Calculated properties

H2O adsorbed on amorphous SiO2 with 2.1 OSiMe3 and 2.1 OH per nm², coverage 0.69 per nm², intact by RPBE-D3//r2SCAN+rVV10 (remark: not checked against measurements; distant slab atoms move, so it may depend on the cell's size; one small patch, and a learned potential made the glass; the surface is metastable, as it has a lower form) => adsorption energy, negative when adsorption is favourable -0.49 eV
acetone adsorbed on Si(100)-(2×1), with one OH and one H on each dimer, and every OH on the same side of the row, adsorbed without dissociation, 0.85/nm² by r2SCAN+rVV10 (remark: not checked against measurements; at best metastable, as a reacted form is lower in r2SCAN+rVV10) => adsorption energy, negative when adsorption is favourable -0.72 eV
CO₂ on CO-precovered Ru(0001) (9.8 CO/nm²), simulation cell of 1.02 nm² in the surface plane by optB88-vdW//rev-vdW-DF2 (remark: the same calculation in rev-vdW-DF2 missed its lab check on clean surfaces) => surface binding energy of the adsorbate, Eb (negative if bound) -0.57 eV
Sc(MeCp)3 adsorbed on hydroxylated α-Al2O3(0001), with 15.3 bridging OH per nm², adsorbed without dissociation, 0.73/nm² by r2SCAN+rVV10 (remark: not checked against measurements; partly dissociated, with a bond stretched by over 18%) => adsorption energy, negative when adsorption is favourable -0.95 eV
AlCl₃ on the bare surface of amorphous HfO₂, adsorbed without dissociation, 0.84/nm² by r2SCAN+rVV10 (remark: not checked against measurements; one small patch, and a learned potential made the glass; counts from the monomer, though the vapour can be largely dimers) => adsorption energy, negative when adsorption is favourable -3.71 eV